With r2SCAN, we obtain for tetragonal LiNi2Al in I4/mmm an energy of formation of -0.36 eV per atom.
With r²SCAN+U, we obtain for triclinic Sm4Fe3TiO12 in P-1 an energy of formation of -3.06 eV per atom.
With r²SCAN+rVV10, we obtain for V2TeSeI2 in Imm2 an energy of formation of -0.74 eV per atom.
With HSE06, we obtain for monoclinic ErAgW2O8 in C2/m a density of 8.46 g/cm³ and an energy above competing phases of 7 meV/atom.